Computed values

According to DFT-PBEsol, Mg4IrAuIn2 (P-6m2) has a lowest optical phonon at the zone centre (negative if imaginary) of 29.92 cm⁻¹. According to MACE-MPA-0 (machine-learned potential), CrFeIr2 (Pmmm) (biaxially strained by +3% in the (001) plane) has an energy relative to the unstrained cell of 38.68 meV/atom and a mean in-plane stress, positive in tension of 14.21 GPa. According to DFT (r2SCAN), K2SrZn2Se3S (P1) (41% unlike-species pairs, P1 ordering) has an energy relative to the Cm order of -5.412 meV/atom. According to MACE-MPA-0 (machine-learned potential), Hg8SeTe7 (R3m) has a bulk modulus of 38 GPa. According to DFT (LDA), In3GaP3As (Cm) (remark: doubtful: it includes the strain energy of another functional's geometry) has an energy of formation of -0.23 eV per atom. According to PET-OMat-S (machine-learned potential), Ag3BiSe4 (I-42m) has an elastic constant C44 of 13.83 GPa, a Poisson's ratio (Hill average) of 0.403, a longitudinal speed of sound in a polycrystal of 3.055 km/s, a transverse speed of sound in a polycrystal of 1.234 km/s and an elastic Debye temperature of 135.2 K. At the DFT (r2SCAN) level, Fe4CoNi15 (P4/mmm) (at 3 GPa) shows a volume of 10.7 Å³ per atom. At the rev-vdW-DF2 level, HgB2C8N8 (P-3m1) shows a volume of 16.6 Å³ per atom. At the DFT (r2SCAN) level, Rb2AuNiF6 (Fm-3m) (using the Rb2AgNiF6 cell parameters) shows a mean distance to the nearest neighbour of 2.182 Å and a mean distance from the Au site to its 6 nearest neighbours of 2.263 Å. At the EAM (force field) level, TiNiAgAl (F-43m) shows a volume of 16.0 Å³ per atom. At the LDA+U level, CrF6 (chromium(VI) fluoride) (R-3) (at 4 GPa) shows a theoretical smallest direct gap of 2.037 eV. At the DFT-PBEsol level, Ba2HfOS3 (Immm) ((001)-plane biaxial strain: +1%, cell clamped out of plane) shows a theoretical band gap of 1.64 eV. According to PBEsol+DMFT, Hf3NiCo2 (P-3m1) has a largest lasting moment of a d shell in the paramagnet of 0.379 μB, a largest instantaneous moment of a d shell of 1.476 μB and a mass enhancement of the quasiparticles of 1.431. At the hybrid DFT (HSE06) level, CoTiCl6 (R-3) (remark: doubtful: two programs disagree under PBEsol) shows an extinction coefficient at 589 nm of 0.000. According to HSE06+D3, LuI3 (P63/m) (+3.6% shear strain between [0001] and [11-20]) has a mean distance to the nearest neighbour of 2.999 Å, a shortest distance from I to its first shell of neighbours of 2.997 Å and a longest distance from I to its first shell of neighbours of 3.013 Å. According to MACE-MPA-0 (machine-learned potential), NaZnCdInS4 (P1) (P1 order with 80% unlike pairs) has a volume of 25.0 Å³ per atom. According to hybrid DFT (HSE06), HgSnSTe (P2/m) (on the lattice of PbSnSTe) has a theoretical band gap of 0.00 eV. According to DFT (r2SCAN), Zr2Ti2S7Se (Cm) has a density of 3.627 g/cm³, a mean distance to the nearest neighbour of 2.441 Å, a lattice constant a of 12.31 Å, a lattice constant b of 7.438 Å, a lattice constant c of 7.035 Å and a β of the conventional cell of 124.2 °. At the evGW0@PBEsol level, Ag4Cl2IBr (C2) shows a theoretical band gap of 2.14 eV. At the DFT (LDA) level, CuSn2Te3 (Immm) shows a density of states within about 0.2 eV of the Fermi level of 0.404 states/eV per atom. At the PBEsol+SOC level, ZnWN2 (P6_3mc) shows a density of states within about 0.2 eV of the Fermi level of 0.040 states/eV per atom. At the HSE06+D3 level, Mo3S4Se2 (Cm) shows a lattice constant a of 15.65 Å, a lattice constant b of 3.178 Å, a lattice constant c of 7.316 Å, a density of 5.738 g/cm³, a mean distance to the nearest neighbour of 2.408 Å and a β of the conventional cell of 114.0 °. At the DFT (r2SCAN) level, In4GaN5 (I-4) (+1.2% biaxial strain in the (001) plane) shows a volume of 14.8 Å³ per atom. According to PET-OMat-S (machine-learned potential), MnFeCoNi9 (P4mm) has an energy of formation of -0.07 eV per atom.